Simulation summary

Q: What does r²SCAN+rVV10 give for rhombohedral ordered Mg0.2Cd0.8Te (R3m, No. 160)?
A: The formation energy from the elements is -0.62 eV atom⁻¹.

Q: What does r²SCAN give for orthorhombic Na2Ga2GeS6 (Fdd2, No. 43)?
A: The formation energy from the elements is -0.97 eV atom⁻¹.

Task: estimate the r²SCANh result for tetragonal Mg23Zn8SnS32 (P-42m, No. 111).
Answer: formation energy from the elements -1.44 eV atom⁻¹

Q: What does r²SCAN give for monoclinic Sr4LaFe4CrO15 (Cm, No. 8)?
A: The formation energy from the elements is -2.47 eV atom⁻¹.

Task: estimate the r²SCAN result for rhombohedral LiCa3RuO6 (R-3c, No. 167).
Answer: formation energy from the elements -2.52 eV atom⁻¹

Task: estimate the r²SCAN result for orthorhombic Mg3Au2In (Pmc21, No. 26).
Answer: formation energy from the elements -0.47 eV atom⁻¹

Q: What does r²SCAN give for Ta3C2 (R-3m)?
A: The formation energy from the elements is -0.71 eV atom⁻¹.

Q: What does r²SCAN+rVV10 give for tetragonal NbCu (P4/nmm, No. 129)?
A: The formation energy from the elements is 0.16 eV atom⁻¹.

Task: estimate the r²SCAN result for monoclinic Zr30Nb6C35Br (Cm, No. 8) (non-spin-polarized).
Answer: formation energy from the elements -0.93 eV atom⁻¹

Q: What does r²SCAN+rVV10 give for trigonal Fe5Ge (P-3m1, No. 164)?
A: The formation energy from the elements is -0.07 eV atom⁻¹.

Q: What does r²SCAN give for LiMgPdSn-type TiFeCoAl?
A: The formation energy from the elements is -0.47 eV atom⁻¹.

Q: What does PBEsol give for Ni7PdSi8 (P-1)?
A: The formation energy from the elements is -0.58 eV atom⁻¹.

Task: estimate the r²SCAN+rVV10 result for Er3CuSiS7 (P63).
Answer: formation energy from the elements -1.78 eV atom⁻¹

Task: estimate the r²SCAN result for hexagonal Lu2Co12P7 (P-6, No. 174).
Answer: formation energy from the elements -0.72 eV atom⁻¹

Q: What does r²SCAN+rVV10 give for monoclinic As16S17 (P2, No. 3)?
A: The formation energy from the elements is -0.14 eV atom⁻¹.

Q: What does r²SCAN+rVV10 give for NaSn2Se3 (C2/m)?
A: The formation energy from the elements is -0.68 eV atom⁻¹.

Q: What does HSE06 give for monoclinic Ca7ZnV8O16 (C2/m, No. 12)?
A: The formation energy from the elements is -2.62 eV atom⁻¹.

Task: estimate the r²SCAN result for tetragonal NbPd6Ag (P4/mmm, No. 123).
Answer: formation energy from the elements -0.27 eV atom⁻¹

Task: estimate the HSE06 result for SrGa2O4 (P21/c).
Answer: formation energy from the elements -2.33 eV atom⁻¹

Task: estimate the PBEsol result for Ta3C (R-3m).
Answer: formation energy from the elements -0.40 eV atom⁻¹

Q: What does r²SCAN+rVV10 give for tetragonal NdAuSb2 (P4/nmm, No. 129)?
A: The formation energy from the elements is -0.81 eV atom⁻¹.

Task: estimate the r²SCAN+rVV10 result for monoclinic Cs2W(O2)4 (cesium tetraperoxotungstate(VI)) (P21/c, No. 14).
Answer: formation energy from the elements -1.30 eV atom⁻¹

Q: What does HSE06+D3 give for orthorhombic SrSnS3 (Pnma, No. 62)?
A: The formation energy from the elements is -1.35 eV atom⁻¹.

Task: estimate the HSE06 result for orthorhombic Ti3Sb4O12 (Ccc2, No. 37).
Answer: formation energy from the elements -2.11 eV atom⁻¹

Task: estimate the HSEsol result for monoclinic Ca7Ag16BSe16 (Cm, No. 8).
Answer: formation energy from the elements -0.82 eV atom⁻¹

Task: estimate the r²SCAN result for orthorhombic Hf3S (Cmcm, No. 63).
Answer: formation energy from the elements -0.79 eV atom⁻¹

Task: estimate the r²SCAN result for Y2Cu2Ge3 (Cmcm).
Answer: formation energy from the elements -0.68 eV atom⁻¹

Q: What does r²SCAN give for La3Ag8Al3 (C2/m)?
A: The formation energy from the elements is -0.31 eV atom⁻¹.

Q: What does B3LYP give for Y4ScIn3(AsO4)8 (I-42m)?
A: The formation energy from the elements is -2.11 eV atom⁻¹.

Q: What does r²SCAN give for CTAS (calcium tantalum aluminum silicate)?
A: The formation energy from the elements is -3.30 eV atom⁻¹.

Q: What does r²SCAN give for cubic ScCu4Ag (F-43m, No. 216)?
A: The formation energy from the elements is -0.21 eV atom⁻¹.

Task: estimate the r²SCAN+rVV10 result for Mg3CdS4 (P-43m).
Answer: formation energy from the elements -1.43 eV atom⁻¹